First-principles data

Compound  Symmetry  Case  Functional  Mean in-plane tensile surface stress [N/m]
NiAs-type TiSb  P63/mmc  (0001) surface, ending in half a plane of Sb over Ti  r²SCAN  0.9